Task: estimate the DFT-HSE06 result for Hg substituting for Zn in YHfZn2 (P4/mmm) (1 in 16).
Answer: energy of substitution 0.00 eV

Task: estimate the DFT-r2SCAN result for substitutional Li on the Ag site (Li<sub>Ag</sub>) in Ag2 Mg13 (P-1) (1 in every 6 substituted).
Answer: energy of substitution 0.22 eV

Q: What does rVV10 give for substitutional Sb on the Se site (Sb<sub>Se</sub>) (site 2 of 2) in Nb1 Se2 (Cm) (1 in every 24 substituted)?
A: The energy of substitution is 1.63 eV.

Task: estimate the vdW-DF2 result for substitutional Te on the Po site (Te<sub>Po</sub>) in Br6 Po1 Rb2 (Fm-3m) (1 in every 4 substituted) (remark: doubtful: it includes the strain energy of another functional's geometry).
Answer: energy of substitution 0.58 eV

Task: estimate the r²SCAN+SOC result for substitutional W on the Ta site (W<sub>Ta</sub>) (15-fold site) in Cr3 Ta4 (Cmmm) (1 in every 16 substituted) (remark: doubtful: it includes the strain energy of another functional's geometry).
Answer: energy of substitution 0.45 eV

Q: What does r²SCAN+SOC give for substitutional Cu on the Al site (Cu<sub>Al</sub>) in purple plague (AuAl<sub>2</sub>) (1 in every 32 substituted) (remark: doubtful)?
A: The energy of substitution is 1.19 eV.

Task: estimate the rVV10 result for substitutional Se on the S site (Se<sub>S</sub>) (site 1 of 3) in ordered GeSb<sub>2</sub>S<sub>1.5</sub>Te<sub>2.5</sub> (Cm) (1 in every 9 substituted).
Answer: energy of substitution 0.22 eV

Task: estimate the vdW-DF3-opt1 result for substitutional Pt on the Ir site (Pt<sub>Ir</sub>) (site 1 of 3) in Al1 Ir5 (Cmmm) (1 in every 30 substituted).
Answer: energy of substitution -0.26 eV

Task: estimate the DFT-r2SCAN result for substitutional B on the N site (B<sub>N</sub>) in Co3 N1 (P6<sub>3</sub>22) (1 in every 6 substituted).
Answer: energy of substitution -0.37 eV

Task: estimate the MS-B86bl result for substitutional Te on the S site (Te<sub>S</sub>) (next to 3 Co and 1 S) in Co3 Cu1 S8 (R-3) (1 in every 16 substituted) (remark: doubtful: it includes the strain energy of another functional's geometry).
Answer: energy of substitution 0.39 eV

Task: estimate the MACE-MPA-0 (machine-learned potential) result for substitutional Sn on the Sc site (Sn<sub>Sc</sub>) in AlB2-type ScB<sub>2</sub> (1 in every 8 substituted).
Answer: energy of substitution 4.22 eV

Task: estimate the r²SCAN+rVV10 result for substitutional Co on the Nb site (Co<sub>Nb</sub>) in Nb2 O5 (P-1) (1 in every 8 substituted) (remark: doubtful: it includes the strain energy of another functional's geometry).
Answer: energy of substitution 9.06 eV

Task: estimate the DFT-r2SCAN result for substitutional Hg on the In site (Hg<sub>In</sub>) in Au4 In1 Sn2 (Pbam) (1 in every 4 substituted).
Answer: energy of substitution 0.60 eV

Q: What does DFT-r2SCAN give for substitutional Te on the Se site (Te<sub>Se</sub>) (site 1 of 3) in As1 Bi3 Se3 (P2<sub>1</sub>/m) (1 in every 12 substituted) (remark: doubtful: the cells may differ in a second way, such as a distortion that only some of them made, so their differences needn't come from the stated change)?
A: The energy of substitution is 0.29 eV.

Q: What does r²SCAN+SOC give for Al substituting for Ta in rock-salt TaC (Fm-3m) (1 in 16) (remark: doubtful)?
A: The energy of substitution is 1.72 eV.

Task: estimate the vdW-DF-C09 result for H substituting for O (site 1 of 3) in K2S2O5 (P21/m) (1 in 20) (remark: doubtful: it includes the strain energy of another functional's geometry).
Answer: energy of substitution 3.51 eV